| Formula | Space group | Theory | Remark | E$_f$ [eV atom⁻¹] |
|---|---|---|---|---|
| HfW$_3$C$_2$As$_2$ | P3m1, No. 156 | OFR2 | doubtful: it includes the strain energy of another functional's geometry | -0.20 |
| Sr$_4$GeTeI$_2$ | P2/m, No. 10 | r2SCAN-L | - | -1.50 |
| ordered Al$_{0.5}$Ga$_{0.5}$P$_{0.5}$Sb$_{0.5}$ | Pmc2$_1$, No. 26 | DFT-PBEsol | - | -0.25 |
| HfZrNbTe$_6$ | P3m1, No. 156 | optPBE-vdW | - | -0.70 |
| Ag$_2$HfI$_6$ | R-3, No. 148 | PET-OMat-S+D3(BJ) (machine-learned potential) | - | -0.86 |
| AgBSnO4 | I-4 | DFT-r2SCAN | - | -1.58 |
| B$_5$P$_3$AsSb | R3m, No. 160 | DFT-PBEsol | - | -0.10 |
| Mg2Zn2SeTe3 | P-4m2 | vdW-DF | - | -0.78 |
| Pd3Cu | Pmmm | DFT-HSE06 | - | -0.10 |
| Mg$_3$Al | Pm-3m, No. 221 | DFT-PBEsol | - | 0.01 |
| FeRhAl$_2$ | P4/mmm, No. 123 | mBEEF | - | -0.83 |
| KLaO$_2$ | P6$_3$/mmc, No. 194 | DFT-PBEsol | - | -2.72 |